crystal; symmetry; case; theory; mean outward shift of the defect site's first shell of neighbours [Å]; largest shift of a host atom [Å]
NbW4; I4/mmm, no. 139; neutral Nb_{W} center (next to 4 Nb and 4 W), 25-atom cell; r²SCAN; 0.013; 0.014
Ga3ScAl2N6; P31m, no. 157; neutral V_{N} center (next to 3 Ga and 1 Sc), 36-atom cell; GGA-PBE; -0.063; 0.125
AlGaO3; R32, no. 155; neutral V_{Al} center, 40-atom cell; GGA-PBEsol; 0.173; 0.216
VCoSb; F-43m; neutral V vacancy, 24-atom cell; GGA-PBEsol; 0.127; 0.127
MgZn5O6; P3m1, no. 156; neutral V_{Zn} center (site 3 of 5), 36-atom cell; GGA-PBE; 0.292; 0.355
CsCl-type TiRu; -; neutral Ti_{Ru} center, 32-atom cell; GGA-PBE; 0.030; 0.030
Ge3C; P-4m2, no. 115; neutral V_{Ge} center (next to 4 Ge), 32-atom cell; GGA-PBE; -0.251; 0.441
alpha-Si3N4; P31c, no. 159; neutral V_{N} center (site 2 of 4), 28-atom cell; GGA-PBEsol; -0.080; 0.086